At the LDA level, ordered FeSn0.5Si0.5 in P-6m2 (remark: doubtful: it includes the strain energy of another functional's geometry) shows an enthalpy of formation of -0.1 eV per atom.
At the LDA level, ordered Ta0.5Nb0.5P in Pc (remark: doubtful: it includes the strain energy of another functional's geometry) shows an enthalpy of formation of -1.1 eV per atom.
According to PBE+D3(BJ), vanadium(III) oxide bromide in Pmmn has an enthalpy of formation of -1.7 eV per atom.
At the LDA level, C2HfN6Zr7 in Pm (remark: doubtful: it includes the strain energy of another functional's geometry) shows an enthalpy of formation of -2.1 eV per atom.
According to PET-OMat-S (machine-learned potential), A15 Mo3Al in Pm-3n has an enthalpy of formation of -0.2 eV per atom.
At the PBE level, cadmium(II) sulfide in P6_3/mmc (remark: doubtful: it includes the strain energy of another functional's geometry) shows an enthalpy of formation of -0.4 eV per atom. Measurements on CdS (hexagonal, P63mc) find a formation enthalpy of -149.4 kJ/mol (298 K).
At the PBE+D3(BJ) level, MoS3Se3W2 in Cm shows an enthalpy of formation of -0.8 eV per atom.
At the PET-MAD-S 1.6+D3(BJ) (machine-learned potential) level, an isolated sheet of GaIn5Se6 in Cm (1L) shows an enthalpy of formation of -0.6 eV per atom.
According to MACE-MPA-0 (machine-learned potential), SSe2Zn3 in R3 has an enthalpy of formation of -0.7 eV per atom.
At the LDA level, an isolated sheet of As3Bi2I3Sc2 in C2/m (1L) (remark: doubtful: it includes the strain energy of another functional's geometry) shows an enthalpy of formation of -0.8 eV per atom.
According to PET-OMAD-S (machine-learned potential), Mg5AgAuZn5 in Pm has an enthalpy of formation of 0.0 eV per atom.
At the SevenNet-l3i5 (machine-learned potential) level, HfN2OTi in Cc shows an enthalpy of formation of -2.1 eV per atom.
According to PET-OMat-S+D3(BJ) (machine-learned potential), MoSeTe in P63mc has an enthalpy of formation of -0.5 eV per atom.
According to PBE, RuRhO4 in P21/c has an enthalpy of formation of -1.0 eV per atom.
According to PBEsol, AlP2Sc in P3m1 has an enthalpy of formation of -0.7 eV per atom.
According to revPBE, ordered PdSi0.25Ge0.75 in R3 (remark: doubtful: it includes the strain energy of another functional's geometry) has an enthalpy of formation of -0.3 eV per atom.